First-principles data

Eu4As2O (space group I4/mmm) | r2SCAN+rVV10 | O NQCC (absolute value): 2.70 MHz | highest nuclear quadrupole resonance frequency of oxygen: 0.810 MHz
triclinic YAl6Si18O2N30 (space group P1) | DFT-HSE06 | max. abs. magnetic moment per N atom (within atomic spheres): 0.30 μB
monoclinic Li4HI5 (space group Cm) | r2SCAN+rVV10 | hole density-of-states effective mass: 3.3 m₀ | VB effective density of states at 300 K: 1.5e+20 cm⁻³ | energy offset between the first and second valence bands: 0.00 eV
Y2NiZn7 (space group P-4m2) | DFT-r2SCAN | average net Bader charge per Y atom: 1.72 e | average net Bader charge per Ni atom: -0.57 e | average net Bader charge per Zn atom: -0.41 e
Zr6PdSb2 (space group P-62m) | DFT-r2SCAN | volume-normalized absorption cross section of a small nanosphere in water (400–700 nm): 16 μm²/μm³ | volume-normalized absorption cross section of a small nanosphere in water (700–1350 nm): 4.4 μm²/μm³
monoclinic CHLiO2 (space group C2/c) | r2SCAN+SOC | E_g (r2SCAN+SOC): 5.59 eV
Y2ZrSb3 (space group I4/mmm) | r2SCAN+rVV10 | 4d-projected electron count per Y site in the occupied bands: 2.1 | 4d-projected electron count per Zr site in the occupied bands: 2.9 | mean energy of the filled zirconium 4d states measured from the Fermi level: -2.70 eV | 5s-projected electron count per Sb site in the occupied bands: 1.5 | mean energy of the filled antimony 5s states measured from the Fermi level: -9.78 eV | 5p-projected electron count per Sb site in the occupied bands: 3.8
Hf4Co2Zn5 (space group P2/m) | DFT-r2SCAN | Hf 5d projected DOS at the Fermi level (states/eV per Hf atom): 0.86 | Co 3d projected DOS at the Fermi level (states/eV per Co atom): 0.43 | Zn 3d projected DOS at the Fermi level (states/eV per Zn atom): 0.015
monoclinic Sc6C2PS3 (space group C2/m) | DFT-r2SCAN | average volume per atom: 16.3 Å3/atom
tetragonal K2PtH4 (space group P4_2/mnm) | DFT-r2SCAN | bulk elastic modulus: 18 GPa
trigonal Ba3ZrTi2O9 (space group P-3m1) | DFT-HSE06 | calculated band gap E_g: 3.61 eV
rhombohedral CrHf3Se8 (space group R-3m) | r2SCAN+rVV10 | density of states at the Fermi level: 0.35 per eV per atom
monoclinic C16H14CdN4O2Se2 (space group P2_1/c) | r2SCAN+rVV10 shifted to the HSE06 gap | long-wavelength refractive index: 1.81 | optical permittivity ε_opt: 3.28 | n(589 nm): 1.86 | long-wavelength birefringence: 0.401 | optical birefringence at 589 nm: 0.447 | Abbe number: 21
trigonal LaZrSbO6 (space group P-31c) | DFT-r2SCAN | m*_DOS (electrons): 1.2 m₀ | electron effective density of states (Nc) at 300 K: 3.2e+19 cm⁻³ | energy offset of the second conduction band from the first: 0.00 eV | m_h*: 5.8 m₀ | hole density-of-states effective mass: 8.6 m₀ | VB effective density of states at 300 K: 6.3e+20 cm⁻³
monoclinic Na2RuCl6 (space group P2_1/c) | DFT-r2SCAN | effective hole mass along a direction 17° from the a axis: 3.7 m₀ | hole effective mass at 17° from the normal to the ab plane: 19 m₀
rhombohedral EuIr3Ge7 (space group R-3c) | DFT-r2SCAN | density of states at the Fermi level: 0.33 per eV per atom
Y2AgZn3 (space group Fmmm) | DFT-r2SCAN | principal component of the electric field gradient at the silver site: 14.4 ×10²¹ V/m² | Ag quadrupolar asymmetry parameter η_Q: 0.08
Sr3Sb4S9 (space group Pna21) | r2SCAN+rVV10 | G: 23.3 GPa | Young's modulus of elasticity: 57.6 GPa | Poisson's coefficient ν: 0.24 | ρ_calc: 4.30 g/cc | K: 35.9 GPa | elastic anisotropy index Aᵁ: 0.39
Rh4SiSb3 (space group Pm) | DFT-r2SCAN | bare intraband plasma frequency ħω_p: 3.31 eV | lowest bare plasma energy over all polarisations: 2.80 eV | lowest plasmon frequency: 19.36 eV | solar absorptance α_s (opaque): 51 % | daylight transmission at 10 nm thickness: 22 % | spectral extent of optical hyperbolicity: 0.00 eV
Hf(Se2O5)(SeO4) (space group Cc) | DFT-r2SCAN | effective hole mass along a direction 2° from the a axis: 3.6 m₀ | effective hole mass parallel to b: 8.9 m₀ | hole effective mass at 2° from the normal to the ab plane: 12 m₀
La2RuCu3 (space group Cm) | DFT-r2SCAN | mean Bader basin volume V_Bader of La: 21.8 Å^3 | mean Bader basin volume V_Bader of Ru: 23.0 Å^3 | mean Bader basin volume V_Bader of Cu: 17.5 Å^3
cubic TiCrIrGa (space group F-43m) | DFT-r2SCAN | plasma frequency: 0.92 eV | root mean square (RMS) electron velocity on the Fermi surface: 0.87 ×10⁵ m/s | ρλ: 54.9 ×10⁻¹⁶ Ω m²
La2TeS2 (space group Immm) | r2SCAN+rVV10 | m*_DOS (electrons): 0.89 m₀ | electron effective density of states (Nc) at 300 K: 2.1e+19 cm⁻³ | energy offset of the second conduction band from the first: 0.43 eV | m_h*: 3.2 m₀ | hole density-of-states effective mass: 5.0 m₀ | VB effective density of states at 300 K: 2.8e+20 cm⁻³
monoclinic Y5Cu2 (space group C2/c) | DFT-r2SCAN | principal component of the electric field gradient at the copper site: 3.73 ×10²¹ V/m² | Cu quadrupolar asymmetry parameter η_Q: 0.51 | Cu NQCC (absolute value): 19.9 MHz | highest nuclear quadrupole resonance frequency of copper: 10.4 MHz
tetragonal Y2Ir3PdSi4 (space group P-4m2), Mössbauer signal from 193Ir nuclei | DFT-r2SCAN | average isomer shift relative to Ir metal: 0.92 mm/s
La3Mg2Pd3In (space group Amm2) | DFT-r2SCAN | interband contribution to ε_2 at 3 eV: 9.6 | interband contribution to ε_2 at 5 eV: 6.1
Na4Zr3S8 (space group R-3m) | DFT-r2SCAN | energy above hull (E_hull): 59 meV per atom | energy of cohesion: 4.67 eV per atom | ρ_calc: 2.92 g/cc
orthorhombic Ba2Au5Zn5 (space group Pmmm) | DFT-r2SCAN | Au–Zn nearest-neighbor distance: 2.67 Å | minimum Au–Au interatomic distance: 2.86 Å | Ba–Au nearest-neighbor distance: 3.29 Å
tetragonal Cu5AlP (space group P4/mmm) | DFT-r2SCAN | optical reflectivity R at 450 nm: 49 % | optical reflectivity R at 550 nm: 54 % | optical reflectivity R at 633 nm: 57 % | optical reflectivity R at 650 nm: 57 %
tetragonal Rb2MnBrCl5 (space group I4mm) | DFT-HSE06 | max. abs. magnetic moment per Mn atom (within atomic spheres): 3.24 μB
monoclinic MgTiO(BO3) (space group P2_1/c) | r2SCAN+U shifted to the HSE06 gap | long-wavelength refractive index: 1.84 | optical permittivity ε_opt: 3.37 | n(589 nm): 1.87 | long-wavelength birefringence: 0.043 | optical birefringence at 589 nm: 0.055 | Abbe number: 23
triclinic C10H11ClN2OS (space group P-1) | r2SCAN+rVV10 | electron effective mass m*: 5.40 m₀